Computed values

cyclo-CCHCHCHCH adsorbed on Ir(111) by rev-vdW-DF2 -> nearest-neighbour C_ads–Ir_surf distance 2.04 angstrom, max. C-C bond length (adsorbate) 1.52 angstrom, largest C-H bond length inside the adsorbate 1.10 angstrom